Computed values

Within HSE06 on r2SCAN geometries, an O atom (bonded to 1 In, 1 Ga and 2 Zn; 3.82 Å from the defect) at interstitial H (charge -1; as a hydroxyl; nearest metals In at 2.4 Å, Zn at 2.5 Å, Ga at 2.6 Å, Zn at 2.9 Å and In at 3.0 Å) in InGaZnO4 in the amorphous state (remark: such values missed their lab check; a learned potential made the glass; the structure isn't a minimum in HSE06; it may ionize in a larger cell; metals trap two of the electrons, and in HSE06 such forms are almost never as stable as charge +1) is found to have an oxygen-17 quadrupolar coupling C_Q of 3.09 MHz.

An O atom (bonded to 1 In and 2 Ga; 2.80 Å from the defect) at interstitial H (charge -1; as H on metal; nearest metals Ga at 1.8 Å, In at 1.8 Å, Zn at 2.9 Å, In at 3.0 Å and In at 3.3 Å) in a-InGaZnO (In:Ga:Zn = 3:1:2) was studied in r2SCAN meta-GGA (remark: such values missed their lab check; a learned potential made the glass; usually not the lowest form at this charge), where its oxygen-17 quadrupolar coupling C_Q equals 5.19 MHz and its asymmetry parameter η of the electric field gradient tensor equals 0.68.

Within r2SCAN meta-GGA, an O atom (bonded to 1 In, 2 Ga and 1 Zn at 1.88 to 2.48 Å) in a-InGaZnO (In:Ga:Zn = 2:1:1) (no defects, quench #6) (remark: such values missed their lab check; a learned potential made the glass) is found to have an oxygen-17 quadrupolar coupling C_Q of 2.74 MHz and an asymmetry parameter η of the electric field gradient tensor of 0.33.

An O atom (bonded to 2 In, 1 Ga and 1 Zn; to 1 In, 1 Ga and 1 Zn without the defect; 2.54 Å from the defect) at an O vacancy (charge 0; the missing O was bonded to 1 In, 2 Ga and 1 Zn; nearest metals Ga at 1.6 Å, In at 1.6 Å, Zn at 1.9 Å, Ga at 3.2 Å and Ga at 3.2 Å) in amorphous In-Ga-Zn oxide (In:Ga:Zn = 1:2:1) was studied in HSE06 on r2SCAN geometries (remark: such values missed their lab check; a learned potential made the glass; includes a lasting rearrangement of the glass), where its oxygen-17 quadrupolar coupling C_Q equals 2.76 MHz.

Within LAK on r2SCAN geometries, an O atom (bonded to 1 In, 1 Ga and 1 Zn at 1.82 to 2.03 Å) in amorphous In-Ga-Zn oxide (In:Ga:Zn = 4:2:3) (defect-free, quenched sample 4) (remark: such values missed their lab check; a learned potential made the glass) is found to have an oxygen-17 quadrupolar coupling C_Q of 4.10 MHz.

An O atom (bonded to 2 In and 1 Zn; 3.61 Å from the defect) at an O vacancy (charge +2; the missing O was bonded to 1 Ga and 2 Zn; nearest metals Zn at 1.9 Å, Zn at 2.1 Å, Ga at 2.6 Å, Ga at 3.1 Å and Zn at 3.2 Å) in amorphous In-Ga-Zn oxide (In:Ga:Zn = 1:1:2) was studied in HSE06 on r2SCAN geometries (remark: such values missed their lab check; a learned potential made the glass), where its oxygen-17 quadrupolar coupling C_Q equals 5.41 MHz.

Within LAK on r2SCAN geometries, an O atom (of a hydroxyl; neighbours Zn at 2.12 Å (which has 5 O), Zn at 2.14 Å (4 O), In at 2.25 Å (5 O); H at 0.972 Å; 0.97 Å from the defect) at an O vacancy holding two H (charge +2; as one H on metal and a hydroxyl; the missing O was bonded to 1 In and 3 Zn; nearest metals Zn at 2.0 Å, Zn at 2.3 Å, Zn at 2.4 Å, In at 2.4 Å and Zn at 3.2 Å) in amorphous In-Zn oxide (In:Zn = 1:3) (remark: such values missed their lab check; a learned potential made the glass) is found to have an oxygen-17 quadrupolar coupling C_Q of -5.80 MHz and an asymmetry parameter η of the electric field gradient tensor of 0.71.

Within LAK on r2SCAN geometries, an O atom (bonded to 3 In and 1 Zn; 2.75 Å from the defect) at an O vacancy holding one H (charge -1; as H on metal; the missing O was bonded to 3 In and 1 Zn; nearest metals Zn at 1.8 Å, In at 1.8 Å, In at 2.2 Å, Zn at 2.9 Å and In at 3.2 Å) in a-In-Zn-O (cation ratio In:Zn = 2:1) (remark: such values missed their lab check; a learned potential made the glass; it may ionize in a larger cell; metals trap two of the electrons, and in HSE06 such forms are almost never as stable as charge +1) is found to have an oxygen-17 quadrupolar coupling C_Q of -1.75 MHz.

Within r2SCAN with semicore states, an O atom (bonded to 1 In and 3 Zn at 1.90 to 2.25 Å) in amorphous In-Ga-Zn oxide (In:Ga:Zn = 5:1:6) (defect-free, quenched sample 2) (remark: such values missed their lab check; a learned potential made the glass) is found to have an oxygen-17 quadrupolar coupling C_Q of -1.38 MHz.

Within LAK on r2SCAN geometries, an O atom (bonded to 1 In and 2 Ga; 3.26 Å from the defect) at an O vacancy holding one H (charge +1; as H on metal; the missing O was bonded to 4 In; nearest metals In at 2.1 Å, In at 2.2 Å, In at 2.3 Å, Ga at 3.3 Å and In at 3.6 Å) in a-In-Ga-O (cation ratio In:Ga = 1:2) (remark: such values missed their lab check; a learned potential made the glass) is found to have an oxygen-17 quadrupolar coupling C_Q of 4.83 MHz.

An O atom (bonded to 3 In and 1 Zn; 3.06 Å from the defect) at an O vacancy holding two H (charge 0; as two H on metals; the missing O was bonded to 4 In; nearest metals In at 2.1 Å, In at 2.2 Å, In at 2.3 Å, In at 2.3 Å and In at 3.4 Å) in a-InGaZnO (In:Ga:Zn = 10:1:1) was studied in LAK on r2SCAN geometries (remark: such values missed their lab check; a learned potential made the glass), where its oxygen-17 quadrupolar coupling C_Q equals 2.33 MHz.

An O atom (bonded to 2 In and 1 Ga at 1.83 to 2.13 Å) in a-InGaZnO (In:Ga:Zn = 2:2:1) (no defects, quench #4) was studied in r2SCAN with semicore states (remark: such values missed their lab check; a learned potential made the glass), where its oxygen-17 quadrupolar coupling C_Q equals 5.85 MHz.

An O atom (bonded to 3 In; 2.58 Å from the defect) at interstitial H (charge +1; as a hydroxyl; nearest metals In at 2.6 Å, In at 2.6 Å, In at 2.7 Å, In at 3.2 Å and In at 3.5 Å) in a-InGaZnO (In:Ga:Zn = 4:1:1) was studied in r2SCAN meta-GGA (remark: such values missed their lab check; a learned potential made the glass; the structure isn't a minimum in HSE06), where its oxygen-17 quadrupolar coupling C_Q equals 4.34 MHz and its asymmetry parameter η of the electric field gradient tensor equals 0.10.

Within r2SCAN with semicore states, an O atom (bonded to 1 Ga and 2 Zn at 1.82 to 1.95 Å) in amorphous In-Ga-Zn oxide (In:Ga:Zn = 5:1:3) (defect-free, quenched sample 3) (remark: such values missed their lab check; a learned potential made the glass) is found to have an oxygen-17 quadrupolar coupling C_Q of -3.16 MHz.

Within HSE06 on r2SCAN geometries, an O atom (bonded to 1 In and 2 Ga; 2.78 Å from the defect) at an O vacancy holding one H (charge +1; as H on metal; the missing O was bonded to 3 In; nearest metals In at 2.0 Å, In at 2.1 Å, In at 2.5 Å, Ga at 3.2 Å and In at 3.5 Å) in a-In-Ga-O (cation ratio In:Ga = 1:1) (remark: such values missed their lab check; a learned potential made the glass) is found to have an oxygen-17 quadrupolar coupling C_Q of 6.42 MHz.

Within r2SCAN meta-GGA, an O atom (bonded to 4 In; 2.67 Å from the defect) at an O vacancy holding one H (charge +1; as H on metal; the missing O was bonded to 1 In and 3 Zn; nearest metals In at 2.0 Å, Zn at 2.1 Å, Zn at 2.2 Å, Zn at 2.7 Å and Zn at 3.2 Å) in a-InGaZnO (In:Ga:Zn = 3:1:1) (remark: such values missed their lab check; a learned potential made the glass) is found to have an oxygen-17 quadrupolar coupling C_Q of 3.03 MHz and an asymmetry parameter η of the electric field gradient tensor of 0.74.

Within LAK on r2SCAN geometries, an O atom (bonded to 1 Ga and 3 Zn; 2.85 Å from the defect) at interstitial H (charge -1; as a hydroxyl; nearest metals Ga at 2.3 Å, Zn at 2.5 Å, Zn at 2.8 Å, Zn at 2.9 Å and Zn at 3.0 Å) in a-Ga-Zn-O (cation ratio Ga:Zn = 1:1) (remark: such values missed their lab check; a learned potential made the glass; metals trap two of the electrons, and in HSE06 such forms are almost never as stable as charge +1; includes a lasting rearrangement of the glass) is found to have an oxygen-17 quadrupolar coupling C_Q of -3.12 MHz.

An O atom (bonded to 1 Ga and 3 Zn at 1.86 to 2.14 Å) in a-InGaZnO (In:Ga:Zn = 1:3:6) (no defects, quench #1) was studied in r2SCAN meta-GGA (remark: such values missed their lab check; a learned potential made the glass), where its oxygen-17 quadrupolar coupling C_Q equals 2.56 MHz and its asymmetry parameter η of the electric field gradient tensor equals 0.67.

Within HSE06 on r2SCAN geometries, an O atom (bonded to 3 Ga; 3.56 Å from the defect) at an O vacancy holding one H (charge +1; as H on metal; the missing O was bonded to 1 In and 2 Ga; nearest metals Ga at 1.9 Å, Ga at 1.9 Å, In at 2.7 Å, Zn at 3.4 Å and In at 3.5 Å) in amorphous In-Ga-Zn oxide (In:Ga:Zn = 1:3:2) (remark: such values missed their lab check; a learned potential made the glass) is found to have an oxygen-17 quadrupolar coupling C_Q of 5.27 MHz.

Within HSE06 on r2SCAN geometries, an O atom (bonded to 2 In and 2 Zn; 3.01 Å from the defect) at an O vacancy holding two H (charge 0; as two H on metals; the missing O was bonded to 4 In and 1 Zn; nearest metals Zn at 1.7 Å, In at 2.4 Å, In at 2.6 Å, In at 2.7 Å and In at 2.7 Å) in a-In-Zn-O (cation ratio In:Zn = 5:1) (remark: such values missed their lab check; a learned potential made the glass) is found to have an oxygen-17 quadrupolar coupling C_Q of -2.10 MHz.

An O atom (bonded to 4 In at 2.12 to 2.30 Å) in amorphous In-Ga-Zn oxide (In:Ga:Zn = 3:2:1) (defect-free, quenched sample 2) was studied in HSE06 on r2SCAN geometries (remark: such values missed their lab check; a learned potential made the glass), where its oxygen-17 quadrupolar coupling C_Q equals -2.29 MHz.

An O atom (bonded to 4 Ga; to 3 Ga without the defect; 3.27 Å from the defect) at an O vacancy (charge +2; the missing O was bonded to 3 Ga; nearest metals Ga at 2.0 Å, Ga at 2.1 Å, Ga at 2.7 Å, Ga at 3.0 Å and Ga at 3.0 Å) in amorphous Ga2O3 was studied in HSE06 on r2SCAN geometries (remark: such values missed their lab check; a learned potential made the glass), where its oxygen-17 quadrupolar coupling C_Q equals 3.55 MHz.

An O atom (bonded to 2 In and 2 Zn at 1.95 to 2.23 Å) in a-InGaZnO (In:Ga:Zn = 2:1:2) (no defects, quench #3) was studied in LAK on r2SCAN geometries (remark: such values missed their lab check; a learned potential made the glass), where its oxygen-17 quadrupolar coupling C_Q equals 1.88 MHz.